First-principles data

Crystal & Symmetry & Case & Method & Remark & Result \\
\hline
Nb₂CoRh & C2/m & - & SevenNet-l3i5 (machine-learned potential) & doubtful: the cell and its end members may not have kept one structure & mixing energy relative to NbRh and NbCo in the Pmma structure 29.71 meV/atom \\
Y4Pd3Ge & Pmm2 & neutral H interstitial, 32-atom cell, from the pure elements & GGA-PBEsol & - & defect formation energy -0.66 eV \\